DFT results

* Mo4HgCaSr2O16 in P-4, No. 81: HSE06 hybrid DFT calculated band gap including spin-orbit coupling 3.47 eV
* Ta3AuBi11LaO28 in P1, No. 1: HSE06 hybrid DFT calculated band gap including spin-orbit coupling 1.84 eV, crystallographic density Dx 9.16 g/cm³, decomposition energy (negative if stable) 53 meV/atom
* Ca15GeSi16N32 in P1, No. 1: HSE06 hybrid DFT calculated band gap including spin-orbit coupling 3.80 eV
* Ga2Zn21Mg5Se28 in Cm, No. 8: r²SCANh calculated band gap including spin-orbit coupling 1.09 eV, crystallographic density Dx 4.84 g/cm³, decomposition energy (negative if stable) 53 meV/atom
* Sn7Cs24As2Te23 in P1, No. 1: HSEsol calculated band gap including spin-orbit coupling 1.30 eV, crystallographic density Dx 4.64 g/cm³, decomposition energy (negative if stable) 18 meV/atom
* Sn3PtPb2O12 in Cmmm, No. 65: HSE06 hybrid DFT calculated band gap including spin-orbit coupling 1.35 eV
* TaMg4Cu6AsO12 in C2/m, No. 12: HSE06 hybrid DFT calculated band gap including spin-orbit coupling 2.72 eV
* In7AlAs8 in C2: HSE06 hybrid DFT calculated band gap including spin-orbit coupling 0.59 eV
* Al7GaLa7PbO24 in P1, No. 1: HSEsol calculated band gap including spin-orbit coupling 1.79 eV, crystallographic density Dx 7.05 g/cm³, decomposition energy (negative if stable) 34 meV/atom
* AlMg15K16Te16SCl15 in P1, No. 1: HSE06 hybrid DFT calculated band gap including spin-orbit coupling 3.43 eV
* Mg3AsN in Imma, No. 74: HSE06 hybrid DFT calculated band gap including spin-orbit coupling 2.21 eV
* Ag4Na20Ge8PoSe27 in P1, No. 1: HSEsol calculated band gap including spin-orbit coupling 1.76 eV, crystallographic density Dx 4.13 g/cm³, decomposition energy (negative if stable) 9 meV/atom
* Lu7TlGe4O20 in Pc, No. 7: HSE06 hybrid DFT calculated band gap including spin-orbit coupling 3.79 eV
* W4Mg2CuSbO16 in P2/c, No. 13: HSEsol calculated band gap including spin-orbit coupling 2.43 eV, crystallographic density Dx 7.11 g/cm³, decomposition energy (negative if stable) 41 meV/atom
* Ca8Ge15RuO40 in Pm, No. 6: r²SCANh calculated band gap including spin-orbit coupling 1.74 eV, crystallographic density Dx 5.18 g/cm³, decomposition energy (negative if stable) 22 meV/atom
* SnIn15MgK15O32 in Cm, No. 8: r²SCANh calculated band gap including spin-orbit coupling 3.14 eV, crystallographic density Dx 5.35 g/cm³, decomposition energy (negative if stable) 29 meV/atom
* Ta16Ca8O31 in Cm, No. 8: HSE06 hybrid DFT calculated band gap including spin-orbit coupling 1.74 eV
* Pd2Sc23Ga7O48 in P1: HSE06 hybrid DFT calculated band gap including spin-orbit coupling 2.21 eV, decomposition energy (negative if stable) 36 meV/atom
* Ba23HgSb8B8O24 in P3m1, No. 156: HSEsol calculated band gap including spin-orbit coupling 1.21 eV, crystallographic density Dx 5.20 g/cm³, decomposition energy (negative if stable) 14 meV/atom
* HgCa7O8 in Fm-3m, No. 225: HSE06 hybrid DFT calculated band gap including spin-orbit coupling 3.32 eV
* GaInNa2Ge4N8 in P-4, No. 81: HSE06 hybrid DFT calculated band gap including spin-orbit coupling 2.76 eV
* Zn26SnTe27 in P3m1: HSE06 hybrid DFT calculated band gap including spin-orbit coupling 1.93 eV
* La4Cu4O4SeS3 in P4mm: HSE06 hybrid DFT calculated band gap including spin-orbit coupling 2.82 eV
* In3AlS6 in I41/amd: HSE06 hybrid DFT calculated band gap including spin-orbit coupling 2.33 eV, crystallographic density Dx 4.15 g/cm³, decomposition energy (negative if stable) 35 meV/atom
* AlGa7Li5NaSb2Te12 in P1, No. 1: HSE06 hybrid DFT calculated band gap including spin-orbit coupling 1.66 eV
* Zn15Mg3Ge2F40 in P-1, No. 2: HSE06 hybrid DFT calculated band gap including spin-orbit coupling 4.44 eV, crystallographic density Dx 4.52 g/cm³, decomposition energy (negative if stable) 38 meV/atom
* V8Bi7PbO32 in P1, No. 1: HSE06 hybrid DFT calculated band gap including spin-orbit coupling 1.99 eV
* ScMg6AgS8 in Fm-3m, No. 225: HSE06 hybrid DFT calculated band gap including spin-orbit coupling 3.10 eV, crystallographic density Dx 3.19 g/cm³, decomposition energy (negative if stable) 23 meV/atom
* PtMg7Ag16Si8Se32 in P-42m, No. 111: HSEsol calculated band gap including spin-orbit coupling 1.08 eV, crystallographic density Dx 5.16 g/cm³, decomposition energy (negative if stable) 55 meV/atom
* InBi2Y5S12 in C2/c, No. 15: HSE06 hybrid DFT calculated band gap including spin-orbit coupling 2.12 eV, decomposition energy (negative if stable) 31 meV/atom
* Sr4Ag6HgCdAs6O24 in P1, No. 1: r²SCANh calculated band gap including spin-orbit coupling 2.11 eV, crystallographic density Dx 5.79 g/cm³, decomposition energy (negative if stable) 29 meV/atom
* Ga12SbAs2P9 in Cm, No. 8: HSE06 hybrid DFT calculated band gap including spin-orbit coupling 1.27 eV